DFT results

| Crystal | Space group | Case | Functional | Remark | Result |
|---|---|---|---|---|---|
| Hf2WCo3AlGe2 | Pm, no. 6 | - | PET-OMat-S (machine-learned potential) | - | bulk modulus B 174 GPa |
| HfTiF6 | Fm-3m | - | r²SCAN | - | unit-cell parameter a 8.165 Å; mass density 4.153 g/cm^3; average nearest-neighbor distance 2.008 Å |
| C8H8O2Te2 | P-1, no. 2 | under an applied pressure of 3 GPa | rVV10 | - | near-Fermi-level density of states (DOS, window half-width ≈ 0.4 eV) 0.095 states/eV per atom |
| Sc5Ni4Ga | P4/mmm, no. 123 | - | PET-OMat-S (machine-learned potential) | - | polycrystalline shear modulus in the Voigt-Reuss-Hill approximation 42.77 GPa; Hill Young's modulus EH 112.1 GPa; elastic tensor component C11 148.4 GPa; elastic tensor component C12 70.56 GPa; elastic tensor component C13 78.92 GPa; elastic tensor component C33 134.8 GPa |
| MgCd2Ni2O5 | Cm | - | HSE06 | doubtful | calculated E_gap 1.5 eV |
| HfTi2Ga4 | Immm, no. 71 | - | MACE-MPA-0 (machine-learned potential) | - | bulk modulus B 123 GPa |
| K2NaFeBr6 | Fm-3m, no. 225 | - | PET-OMat-S (machine-learned potential) | not the ground state | polycrystalline shear modulus in the Voigt-Reuss-Hill approximation 7.41 GPa; Hill Young's modulus EH 19.80 GPa; elastic tensor component C11 35.27 GPa; elastic tensor component C12 12.66 GPa; elastic tensor component C44 5.55 GPa; Poisson's ratio (Voigt–Reuss–Hill average) 0.337 |
| Li8Hg | I4/mmm, no. 139 | - | r²SCAN | - | reflectivity R(λ = 589 nm) 88.13 %; refractive index at 589 nm 0.390; imaginary refractive index (589 nm) 3.347; refractive index at 193 nm 0.583; imaginary refractive index (193 nm) 0.835 |
| C2N4O4Se3 | C2/c | on the lattice of C2N4O4S3 | r²SCAN | - | effective mass of electrons 2.28 m0 |
| UFe4B | P6/mmm | - | PBEsol+SOC | doubtful | magnetic moment per atom 0.4 μB/atom |
| SnS2 | - | two-dimensional (2D) nanosheet | LDA | - | lowest optical phonon frequency at Γ (imaginary shown as negative) 199.9 cm⁻¹ |
| SrVF6 | R-3m, no. 166 | FM | LDA+U | - | maximum atom-resolved spin moment 0.962 μ_B |